Calculated properties

Calculations on the gas-phase dissociation GeH3(OtBu) → GeH2(OtBu) + H with PBE0-D3(BJ)//ωB97X-D3(BJ) (remark: not checked against measurements) yield a bond dissociation energy at 0 K of 3.34 eV.
With r2SCAN+rVV10, we obtain for a shorted capacitor of wurtzite Zn0.67Mg0.33O (0001) between Nb-ended NbN(111) electrodes (8 cation planes thick, ordered alloy with zigzag chains of the rarer cation, rock-salt NbN strained to fit the film, single domain, at the interface that the polarization points toward) (remark: not checked against measurements; an interface reacted; the film reconstructed here) an areal density of contacts from the film's Mg to the electrode's Nb of 11.0 per nm², a shortest length of contacts from the film's Mg to the electrode's Nb of 3.21 Å and a mean length of contacts from the film's Mg to the electrode's Nb of 3.41 Å.
With DD-PBE0, we obtain for an interstitial O<sub>2</sub> molecule in 2:3:1 amorphous In-Ga-Zn oxide (ratio In:Ga:Zn) (at a void-edge site hosting molecular O<sub>2</sub> (S = 1) at q = 0, neither O coordinated to a metal) (remark: a learned potential made the glass; not checked against measurements, and a related check on crystals missed; one site in one model) a transition level below conduction band (0/-1) of 1.28 eV.
With r2SCAN+rVV10, we obtain for an O atom (in ClMoO2; bonded to Mo, and to Pd of the surface) of the adsorbed product of the step MoO2Cl2 → MoO2Cl* + Cl* on bare Pd(111) (coverage 0.95 per nm²) (remark: the product may have lower forms) a bond length O-Mo of 1.73 Å, a bond length O-Pd (to the surface) of 2.28 Å and a height above the adsorbate-free surface's top heavy atom of 2.3 Å.